Simulation summary

PF$_{3}$⁻ formation via W atom loss upon electron attachment to gas-phase W(PF$_{3}$) | B2GP-PLYP-D3(BJ)//ωB97X-D3(BJ) (remark: not checked against measurements; includes a large, rough spin-orbit shift; a ground state's spin is unsure) | minimum energy thermochemically required for the reaction at 0 K: 1.50 eV
a-InGaZnO$_{4}$ (cooling rate 270 K/ps), Zn atom (with a share of the trapped electrons; neighbours O at 1.98, 2.05 and 2.23 Å; nearest metal In at 2.66 Å; 1.99 Å from the defect) at an O vacancy holding one H (charge -1; as H on metal; the missing O was bonded to 2 In, 1 Ga and 1 Zn; nearest metals In at 1.9 Å, Ga at 1.9 Å, Zn at 2.0 Å, In at 2.7 Å and Ga at 3.6 Å) | DFT-r2SCAN (remark: such values missed their lab check; a learned potential made the glass; it may ionize in a larger cell; metals trap two of the electrons, and in HSE06 such forms are almost never as stable as charge +1) | ⁶⁷Zn quadrupole coupling C_Q (eQV_zz/h): 15.4 MHz | quadrupolar asymmetry: 0.77
the gas-phase dissociative electron attachment e⁻ + MgH(OMe) → MgH⁻ + OCH3 | CCSD(T)//ωB97X-D3(BJ) (remark: not checked against measurements) | minimum energy thermochemically required for the reaction at 0 K: 3.40 eV
clean (2 × 1) Si(001) surface, band of the Ge-Si stretch of SiH bonded to two Cl and Ge (mixed with the motion of the slab's own bonds; one mode per cell) at the reacting site after the step SiH2Cl2(g) → SiHCl2* + H* (at the two atoms of one dimer (bare Si and bare Ge)), slab model with a cell area of 2.4 nm² | r2SCAN+rVV10 (remark: not checked against measurements; this method's intensities are noisy on Si and Ge, and weak ones by twofold or more; the product may have lower forms) | IR band intensity per simulation cell (electric field along the surface normal): 0.0 km/mol
dehydrated amorphous SiO$_{2}$ with strained, exposed Si sites and 1.4 free OH/nm², Si atom (bonded to H and 3 C) of intact adsorbed SiHMe3, surface coverage 0.69 nm⁻² | HSE06 ΔSCF on r2SCAN+rVV10 geometries (remark: not checked against measurements; one small patch, and a learned potential made the glass; the surface is metastable, as it has a lower form; at best metastable, as a reacted form is lower) | core-level Si 2p3/2 binding-energy shift (relative to Si bonded to H and 3 C in gaseous SiHMe3): 1.15 eV
dissociative electron capture by gaseous CHFI$_{2}$ to give CHFI⁻ and atomic iodine | B2GP-PLYP-D3(BJ)//ωB97X-D3(BJ) (remark: not checked against measurements) | minimum energy thermochemically required for the reaction at 0 K: 0.58 eV
gas-phase ion-pair formation e⁻ + Mo(CO)5(PMe3) → Mo(CO)4(PMe3)⁻ + CO⁺ + e⁻ | PBE0-D3(BJ)//ωB97X-D3(BJ) (remark: not checked against measurements) | minimum energy thermochemically required for the reaction at 0 K: 14.37 eV
unsupported (110) nanosheet comprising 8 cationic layers of m-ZrO$_{2}$ (P21/c), uncovered surfaces, 1×2 periodic cell | r2SCAN+rVV10 (remark: this method missed its lab check) | bulk-referenced out-of-plane strain between cation planes 1 and 2 (labeled from the surface, two-face average): -16.6 % | bulk-referenced out-of-plane strain between cation planes 2 and 3 (labeled from the surface, two-face average): 7.5 % | bulk-referenced out-of-plane strain between cation planes 3 and 4 (labeled from the surface, two-face average): -5.4 % | bulk-referenced out-of-plane strain between cation planes 4 and 5 (labeled from the surface, two-face average): 3.2 %
CoSi2 (Fm-3m), interstitial Mg | r2SCAN + defect scattering theory (remark: not checked against measurements; may not be converged with the cell's size) | specific residual resistivity (dilute limit): 2.07 μΩ cm per at.%
hexagonal YPdAl (#189), geometry optimized at the r²SCAN level | LAK | resistivity–mean free path product for transport along a, constant-λ approximation: 18.5 ×10⁻¹⁶ Ω m² | product of bulk resistivity and electron mean free path for current along c, with constant mean free path: 8.11 ×10⁻¹⁶ Ω m² | ρ·λ (constant-MFP model, with ρ taken as 3/Tr σ): 13.0 ×10⁻¹⁶ Ω m²
formation of the GeH$_{2}$(OH)⁺/H⁻ ion pair in electron collisions with free GeH$_{3}$(OH) molecules | r2SCAN-D4//ωB97X-D3(BJ) (remark: not checked against measurements) | minimum energy thermochemically required for the reaction at 0 K: 10.34 eV
bare W(110) versus amorphous Si3N4 with 4.3 NH2 and 4.3 NH per nm², initial uptake of tetrakis(dimethylamido)hafnium after the inhibitor C6H6 (100 Pa; a full layer wherever it stays), precursor at 10 Pa | transition-state theory on rev-vdW-DF2//r2SCAN+rVV10 (no better than guessing on published processes) (remark: this method missed its lab check on sticking probabilities; first steps on ideal surfaces, not a film's selectivity; one patch of a glass that a learned potential made; the slab has a lower form; this approach missed its lab check on selectivity; uptake on W(110) is rough) | orders of magnitude by which uptake on W(110) is faster than on Si$_{3}$N$_{4}$ at 150 °C: -14.9 | orders of magnitude by which uptake on W(110) is faster than on Si$_{3}$N$_{4}$ at 250 °C: -12.1 | orders of magnitude by which uptake on W(110) is faster than on Si$_{3}$N$_{4}$ at 350 °C: -10.1